{"formula": "Hf3Zr2VN6", "sg": "P3m1", "case": "+2% biaxial strain in the (0001) plane, other dimensions held", "xc": "r2SCAN+D3(BJ)", "electronic density of states near the Fermi level (within about 0.4 eV) [states/eV per atom]": 0.425, "E_strained − E_unstrained [meV atom⁻¹]": 18.29, "mean in-plane stress σ∥ (positive = tensile) [GPa]": 12.36}
{"formula": "Ru₃Cu₅Ni₄", "sg": "P3m1, no. 156", "xc": "PBEsol", "electronic density of states near the Fermi level (within about 0.4 eV) [states/eV per atom]": 1.216, "spin polarization P close to the Fermi level [%]": -2.04, "largest local magnetic moment (spin contribution) [Bohr magnetons]": 1.046}
{"formula": "spinel CuRh2S4", "sg": "Fd-3m", "xc": "SCAN", "electronic density of states near the Fermi level (within about 0.4 eV) [states/eV per atom]": 0.497}
{"formula": "Sn₂As₂Te₅", "sg": "P-3m1, no. 164", "case": "P-3m1 atomic arrangement with 14% mixed pairs", "xc": "LDA", "electronic density of states near the Fermi level (within about 0.4 eV) [states/eV per atom]": 0.257}
{"formula": "CoMnTi₆", "sg": "Pmmm, no. 47", "xc": "BEEF-vdW", "electronic density of states near the Fermi level (within about 0.4 eV) [states/eV per atom]": 1.293}
{"formula": "Cu₅MgS₅Se", "sg": "P3m1, no. 156", "case": "(0001) in-plane biaxial strain of +1.5%", "xc": "r2SCAN+D4", "electronic density of states near the Fermi level (within about 0.4 eV) [states/eV per atom]": 0.683}
{"formula": "TaHf₃S₂Te₅Se", "sg": "Pm, no. 6", "xc": "r2SCAN+D3(BJ)", "electronic density of states near the Fermi level (within about 0.4 eV) [states/eV per atom]": 0.364}
{"formula": "Al₉NiRu₂Nb₄", "sg": "P4mm, no. 99", "xc": "r2SCAN", "electronic density of states near the Fermi level (within about 0.4 eV) [states/eV per atom]": 0.624, "Hill shear modulus [GPa]": 69.76, "Hill Young's modulus EH [GPa]": 182.3, "second-order elastic constant C11 [GPa]": 233.8, "second-order elastic constant C12 [GPa]": 114.3, "second-order elastic constant C13 [GPa]": 128.5}